DFT results

Formula	Functional	Nearest-neighbor Ag distance at the lowest-energy site [Å]	Height h at the preferred adsorption site, above the top atom of the clean surface [Å]	q_Bader at the most stable adsorption site [e]	Adatom spin moment magnitude (Hirshfeld) at the preferred adsorption site [μ_B]
isolated B adatom on Ag(100)	r2SCAN+rVV10	2.16	0.30	-0.02	0.00